DFT results

The (001) face of RbInPo (No. 63) (film thickness 5.5 Å) was studied in TM (remark: doubtful: it includes the strain energy of another functional's geometry), where its surface energy equals 0.3 J/m^2.
The (100) face of Zr3W3N4 (No. 5) (film thickness 15.7 Å) was studied in r2SCAN+SOC, where its work function φ equals 3.3 eV.
Within r2SCAN+SOC, a substitutional Zn impurity at the In site (9-fold site) in Ni2AgIn (No. 187) (substituted fraction x = 1/9) is found to have a density of electronic states g(E) within roughly 0.4 eV on either side of the Fermi level of 0.936 states/eV per atom.
Within HSE, a film, in (0001) orientation, of MoPt3Pd3 (about 9 Å thick, orientation given in the ordered crystal's axes, with copper in place of the outermost palladium) is found to have a density of electronic states g(E) within roughly 0.2 eV on either side of the Fermi level of 0.510 states/eV per atom.
Within GGA-PBEsol, RbKMoCl4Br2 (No. 5) is found to have a formation energy of -1.4 eV per atom.
The (101) face of MgLa2Cu2 (No. 127) (film thickness 3.5 Å) was studied in GGA-PBEsol, where its surface energy equals 1.2 J/m^2.
Within GGA-PBEsol, CdSc2In (No. 12) is found to have a density of electronic states g(E) within roughly 0.4 eV on either side of the Fermi level of 0.781 states/eV per atom, a G_Hill of 33.36 GPa, a Hill Young's modulus E_H of 87.36 GPa, a ν_VRH of 0.309, a v_L (polycrystal) of 4.430 km/s and a polycrystalline transverse sound velocity of 2.328 km/s.
Ti3CoNi2 (Immm) was studied in GGA-PBEsol, where its density of electronic states g(E) within roughly 0.4 eV on either side of the Fermi level equals 0.944 states/eV per atom and its ΔH_mix relative to TiCo (Immm) and TiNi (Immm) equals 8.598 meV atom⁻¹.
The (110) surface of LiScPdSn (F-43m) (4.6 Å film) was studied in r²SCAN, where its VBM depth below vacuum equals 2.9 eV.
Within r²SCAN, Pb2SnS2Se (P-3m1) is found to have an a-axis lattice constant of 4.235 Å and a lattice parameter c of 10.38 Å.
Ag4Au5Cu6 (R3) was studied in BLYP, where its density of electronic states g(E) within roughly 0.4 eV on either side of the Fermi level equals 0.287 states/eV per atom.
A substitutional Ag impurity at the Ti site in δ′-dititanium nitride (substituted fraction x = 1/20) was studied in r²SCAN, where its energy of substitution equals 3.8 eV.